- Li2Si(CN2)3 in P63/mcm: r²SCAN calculated energy gap 1.37 eV
- MgNaAs in #129: HSE calculated energy gap 1.76 eV